First-principles data

| Crystal | Space group | System | Method | E(ε) − E(0) [meV atom⁻¹] | Uniaxial stress (tension positive) [GPa] |
|---|---|---|---|---|---|
| TiNa$_{2}$O$_{3}$ | C2/c | +1% strain along [001], no Poisson relaxation | DFT-PBEsol | 0.610 | 1.771 |